Calculated properties

- C49 zirconium disilicide: rev-vdW-DF2 maximum phonon frequency without LO-TO splitting 432 cm⁻¹, zero-point vibrational energy 0.047 eV/atom, molar vibrational entropy at 298 K (per mole of formula units) 70.1 J/(mol K)
- Hf<sub>3</sub>Al<sub>2</sub> (space group P4<sub>2</sub>/mnm): rev-vdW-DF2 maximum phonon frequency without LO-TO splitting 396 cm⁻¹, zero-point vibrational energy 0.032 eV/atom, molar vibrational entropy at 298 K (per mole of formula units) 178.4 J/(mol K)
- W2B (space group I4/mcm): rev-vdW-DF2 maximum phonon frequency without LO-TO splitting 567 cm⁻¹, zero-point vibrational energy 0.049 eV/atom, molar vibrational entropy at 298 K (per mole of formula units) 78.0 J/(mol K)
- MoAl3 (space group C2/m): rev-vdW-DF2 maximum phonon frequency without LO-TO splitting 412 cm⁻¹, zero-point vibrational energy 0.048 eV/atom, molar vibrational entropy at 298 K (per mole of formula units) 91.5 J/(mol K)
- Nb<sub>3</sub>Cl<sub>7</sub> (space group Cmce): rev-vdW-DF2 maximum phonon frequency without LO-TO splitting 377 cm⁻¹, zero-point vibrational energy 0.038 eV/atom, molar vibrational entropy at 298 K (per mole of formula units) 293.0 J/(mol K)
- AlH<sub>3</sub> (aluminum hydride) (space group R-3c): rev-vdW-DF2 maximum phonon frequency without LO-TO splitting 1990 cm⁻¹, zero-point vibrational energy 0.167 eV/atom, molar vibrational entropy at 298 K (per mole of formula units) 30.0 J/(mol K)
- delta-titanium nitride: rev-vdW-DF2 maximum phonon frequency without LO-TO splitting 606 cm⁻¹, zero-point vibrational energy 0.073 eV/atom, molar vibrational entropy at 298 K (per mole of formula units) 30.5 J/(mol K)
- skutterudite iridium triphosphide (space group Im-3): rev-vdW-DF2 maximum phonon frequency without LO-TO splitting 506 cm⁻¹, zero-point vibrational energy 0.057 eV/atom, molar vibrational entropy at 298 K (per mole of formula units) 80.1 J/(mol K)
- RuAl<sub>6</sub> (space group Cmcm): rev-vdW-DF2 (remark: has imaginary modes) maximum phonon frequency without LO-TO splitting 436 cm⁻¹, zero-point vibrational energy 0.042 eV/atom, molar vibrational entropy at 298 K (per mole of formula units) 188.0 J/(mol K)
- NiO2 (space group R-3m): rev-vdW-DF2 maximum phonon frequency without LO-TO splitting 641 cm⁻¹, zero-point vibrational energy 0.083 eV/atom, molar vibrational entropy at 298 K (per mole of formula units) 39.7 J/(mol K)
- D022 niobium trialuminide: rev-vdW-DF2 maximum phonon frequency without LO-TO splitting 387 cm⁻¹, zero-point vibrational energy 0.047 eV/atom, molar vibrational entropy at 298 K (per mole of formula units) 91.7 J/(mol K)
- delta-dinickel silicide: rev-vdW-DF2 maximum phonon frequency without LO-TO splitting 396 cm⁻¹, zero-point vibrational energy 0.043 eV/atom, molar vibrational entropy at 298 K (per mole of formula units) 79.2 J/(mol K)